monoclinic Sr₂CaMgSe₄ (#10) by r2SCAN+rVV10 -> highest phonon frequency 272 cm-1, highest longitudinal phonon frequency at gamma 272 cm-1, mean phonon frequency 137 cm-1, Debye temperature of the mean phonon frequency 262 K, widest phonon gap 0 cm-1, zero point energy 25.4 meV/atom
monoclinic CaCuGeO₄·H₂O (#14) by r²SCAN -> highest phonon frequency 3348 cm-1, highest longitudinal phonon frequency at gamma 3348 cm-1, mean phonon frequency 630 cm-1, Debye temperature of the mean phonon frequency 1209 K, widest phonon gap 1141 cm-1, zero point energy 117.2 meV/atom